Calculated properties

ScP₃O₉ [Cc] by r²SCAN → shear modulus 39 GPa, Young's modulus 93 GPa